DFT results

hexagonal Ir3Cr [P63/mmc], neutral Ir_Cr, 24-atom supercell | r²SCAN-L | N(E) within ~0.4 eV of EF 0.888 states/eV per atom | electron spin polarization in an energy window around EF 28.95 % | total spin moment ms of the cell 5.175 μB | largest atomic spin magnetic moment 1.747 μB
trigonal CdKSbCl6(11-20) surface [P312], 13.7 Å thick | N12 | ionization potential (IP) 6.65 eV
tetragonal In2Pt9Mo [P4/mmm], Zn_Pt (site 3 of 4), 1 in every 18 substituted | GGA-PBEsol | N(E) within ~0.4 eV of EF 0.584 states/eV per atom
cubic AlIrFeNb [F-43m], neutral V_Nb, 32-atom supercell | DFT-LDA | N(E) within ~0.4 eV of EF 0.619 states/eV per atom | electron spin polarization in an energy window around EF 29.99 % | total spin moment ms of the cell 2.709 μB | largest atomic spin magnetic moment 0.443 μB